formula & space group & system & method & remark & result \\
\hline
MgSnTi2 & P4/mmm & on the lattice of MgSc2Sn & revTPSS & doubtful & D(E) averaged from about 0.2 eV below to about 0.2 eV above EF 1.264 states/eV per atom; Fermi-surface average of vF 2.324 10⁵ m/s; maximum spin magnetic moment on a single atom 0.326 μ_B \\
Cu2IrTi & Fm-3m & - & r²SCAN & - & density ρ 11.55 g/cc; mean NN distance 2.579 angstrom; lattice parameter a 5.955 angstrom; mean bond length between the Ir site and its 8 nearest neighbours 2.579 angstrom \\
MoSi2Ti2 & C2/m & on the lattice of Ti2MoAl2 & HSEsol & - & calculated Eg 0.0 eV \\
Al2Se4Te & I4/m & +2% biaxial strain in the (001) plane & GGA-PBEsol & - & volume per atom 26 A^3/atom \\
BaN4SrTi2 & P4mm & - & GW (G0W0@r²SCAN) & - & calculated minimum direct band gap 2.003 eV \\
AlN3Sc2 & Immm & at 2 GPa & GGA-PBEsol & - & volume per atom 10 A^3/atom \\
BaCaGaIr & R3m & - & TM & doubtful: it includes the strain energy of another functional's geometry & formation enthalpy -0.3 eV atom⁻¹ \\
AgAlSTe & Cc & - & PET-MAD-S 1.6 (machine-learned potential) & - & bulk modulus 52 GPa \\
GaSnTi4 & P-6m2 & -1.5% biaxial strain in the (11-20) plane & PET-OMAD-S (machine-learned potential) & - & min. optical phonon freq. at Γ (imag. as negative) 66.25 cm-1 \\
SSe7Ti3W & P3m1 & on the lattice of WMo3SSe7 & HSE06+D3(BJ) & doubtful & calculated Eg 0.3 eV \\
Hf2PZr2 & P-3m1 & - & GGA-PBEsol & - & volume per atom 21 A^3/atom \\
Y3NiIn2Al3 & P-62m & - & r²SCAN+rVV10 & - & D(E) averaged from about 0.2 eV below to about 0.2 eV above EF 0.297 states/eV per atom \\